Calculated properties

Crystal	Symmetry	System	Method	Surface energy [J/m2]
YPdAs	Pnma	(100) surface, 10.4 Å film	r2SCAN+D3(BJ)-ATM	1.67